| compound | space group | theory | remark | mixing energy relative to TlO3Cl and TlO3Br in the R3m structure [meV per atom] |
|---|---|---|---|---|
| Tl2O6BrCl | R3m | DFT-HSE06 | doubtful: it includes the strain energy of another functional's geometry | 3.220 |